Calculated properties

- zinc blende silicon carbide, -0.8% strain applied along the [110] axis: PBEsol ν_VRH 0.175, polycrystalline longitudinal elastic wave velocity v_l 12.14 km/s, transverse elastic wave velocity in the polycrystal 7.622 km/s, elastic Debye temperature θ_D 1149 K [measured: unstrained SiC (3C, F-43m): Debye temperature = 1200 K; unstrained SiC (cubic, F-43m): longitudinal speed of sound = 11.2 km/s; unstrained SiC (phase not stated): transverse speed of sound = 7220 m/s (ceramic, sintered, high density plate, ultrasound); unstrained SiC (β, F-43m): Poisson's ratio = 0.19]